First-principles data

We ran r²SCAN ΔSCF on a vacancy of Be in wurtzite BeO (P63mc) (charge -2, atom: Be with 4 O at 1.55 to 1.69 Å, 2.6 Å from the defect) (remark: such values missed their lab check, which had only other elements; functionals differ on Be's initial-state shifts) and found that its initial-state term of ΔE_B(Be 1s) (defective minus perfect crystal) is -1.59 eV and its final-state contribution to the Be 1s core-level shift relative to the perfect crystal is 0.00 eV.